r2SCANh gives a neutral Ti vacancy in TiP2S6 [R3] (36-atom cell) a theoretical max. energy gap near EF of 1.226 eV, a total spin moment per cell of 4 μ_B and a maximum atom-resolved spin moment of 0.337 μ_B. PBEsol gives a (110)-oriented surface of AgAuPdSn [F-43m, #216] (18.4 Å thick film) (remark: doubtful: the cells may differ in a second way, such as a distortion that only some of them made, so their differences needn't come from the stated change) a surface energy of 0.83 J m-2. HISS gives a 2D sheet of zirconium disulfide [R-3m, #166] (thickness of 4 layers) a me* of 0.48 m0. LDA gives the (100) surface of La3Ni2Ge2 [Immm] (8.5 Å film) (remark: doubtful: it includes the strain energy of another functional's geometry) a surface energy of 1.26 J m-2. r2SCAN predicts that an As dopant on a C site (site 3 of 3) in silver tricyanomethanide [Ima2, #46] (1 out of 32) has a theoretical max. energy gap near EF of 1.416 eV and a theoretical HOMO-LUMO gap of 0.559 eV. HSE06 gives a neutral La vacancy (3-fold site) in La5Ir2Sb [Fmmm] (32-atom cell) a density of electronic states g(E) within roughly 0.4 eV on either side of the Fermi level of 0.725 states/eV per atom. optB88-vdW gives a (010)-oriented surface of Mo2N3 [Cm, #8] (17.1 Å thick film) (remark: doubtful: it includes the strain energy of another functional's geometry) a surface energy of 2.55 J m-2. HSE12 predicts that Mg5Pt6Al [Immm] has a density of electronic states g(E) within roughly 0.4 eV on either side of the Fermi level of 0.176 states/eV per atom. PBEsol predicts that a (001)-oriented film of LaPdIn2 (roughly 11 Å in thickness, outermost In sites occupied by Sn) has a ⟨dNN⟩ of 2.820 angstrom, a geometric thickness (center to center of the outermost atoms) of 10.21 angstrom and a distance from a substituted site to the nearest host atom in the film of 2.824 angstrom. MS1 gives BaI4 [P-1] a theoretical band gap of 1.93 eV. HSE06 predicts that a C dopant on a N site in Li2UN2 [P-3m1, #164] (1 out of 18) (remark: doubtful: it includes the strain energy of another functional's geometry) has an energy of substitution of 2.37 eV. TM gives the (11-20) surface of LiN3 [R-3m] (4.9 Å film) an E_vac − E_VBM of 5.72 eV. PBEsol gives an Al dopant on a Sn site in In6Sn [R-3, #148] (1 out of 5) a cell parameter a of 14.00 angstrom, a lattice constant c of 3.184 angstrom, an avg. dopant–NN distance (8 neighbors) of 3.020 angstrom and a ΔV_atom/V_atom of -1.069 %. PBEsol gives a Ru dopant on a Pb site in tetragonal lead titanate (1 out of 8) a total spin moment per cell of 2 μ_B and a maximum atom-resolved spin moment of 1.298 μ_B. rVV10 gives a 2D sheet of FeNiSe4 [C2/m, #12] (1 monolayer) a work function Φ of 5.27 eV. r2SCAN+SOC predicts that a Mg dopant on an Al site in Heusler TiCu2Al (1 out of 8) (remark: doubtful: it includes the strain energy of another functional's geometry) has an energy of substitution of 0.95 eV. r2SCAN+SOC predicts that Ta5Rh [Cmmm, #65] has a density of electronic states g(E) within roughly 0.4 eV on either side of the Fermi level of 0.753 states/eV per atom. PET-OMat-S (machine-learned potential) gives Hf8Co4CuRh3 [I4/mmm, #139] a bulk modulus B0 of 154 GPa. vdW-DF-cx gives a neutral Sb vacancy (next to 2 Al and 2 Ga) in GaAlSb2 [P-4m2] (48-atom cell, from the pure elements) (remark: doubtful: it includes the strain energy of another functional's geometry) a formation energy of 3.00 eV. TM predicts that Mg6Si3Ge [Amm2, #38] has a volume of 18.7 A^3/atom. HSE06 predicts that Sb substituting for Te (site 4 of 5) in Hg5ZnSeTe5 [P1] (1 in 15) (remark: doubtful: it includes the strain energy of another functional's geometry) has an energy of substitution of 1.35 eV. MACE-MPA-0 (machine-learned potential) predicts that Rb3Tl2AgO2S [P-4m2, #115] has a formation energy of -0.74 eV per atom. LDA gives the (001) surface of Cu4ZrS4 [I-42m] (21.4 Å film) a theoretical Eg^dir of 1.606 eV. PBEsol predicts that BiTeS [C2/m, #12] has a minimum interatomic distance of 2.694 angstrom. r2SCAN+SOC predicts that a (001)-oriented surface of V10Mo [C2/m, #12] (16.8 Å thick film) has a work function Φ of 3.87 eV. LDA gives Fe4NiAl3 [Cmmm, #65] (remark: doubtful) a Debye temperature from elastic wave velocities of 635.4 K. r2SCAN+D3(BJ) predicts that MgSc2InN [P4/mmm, #123] has a density of electronic states g(E) within roughly 0.4 eV on either side of the Fermi level of 0.195 states/eV per atom. MACE-MPA-0 (machine-learned potential) predicts that the (001) surface of Ti6CO2 [Pnnm] (4.4 Å film) has a surface energy of 1.74 J m-2. PBEsol predicts that Co2NiAl5 [I4mm] has a bulk modulus B0 of 146 GPa. optB86b-vdW gives Sn2Ge3C [Cm] a density of electronic states g(E) within roughly 0.4 eV on either side of the Fermi level of 0.160 states/eV per atom. HSE06 predicts that a (0001)-oriented surface of Mg6Ir2Ag [P-3m1, #164] (8.5 Å thick film) (remark: doubtful: it includes the strain energy of another functional's geometry) has a surface energy of 1.07 J m-2. HSE06 gives Y3NpSb4 [Pm-3m, #221] a theoretical band gap of 0.00 eV.